DFT results

Formula; System; Theory; Remark; Isotropic ¹¹⁵In hyperfine coupling [MHz]; Principal ¹¹⁵In hyperfine value (smallest in size) [MHz]; Principal ¹¹⁵In hyperfine value (middle in size) [MHz]; Principal ¹¹⁵In hyperfine value (largest in size) [MHz]
amorphous In-Ga-Zn oxide (In:Ga:Zn = 2:1:1); "In atom (neighbours O at 2.11, 2.17, 2.17, 2.18 and 2.21 Å; nearest metal Ga at 3.11 Å; 2.64 Å from the defect) at an O vacancy holding one H (charge 0; as H on metal; the missing O was bonded to 3 In and 1 Zn; nearest metals Ga at 1.7 Å, In at 1.8 Å, In at 2.3 Å, Zn at 2.9 Å and In at 3.6 Å)"; r²SCAN; "not checked against measurements; a learned potential made the glass; this method's Ga and In couplings were 30 to 70% too small in two measured radicals; the isotropic part lacks core polarization; this form is never the stable one in HSE06"; 135; 131; 131; 143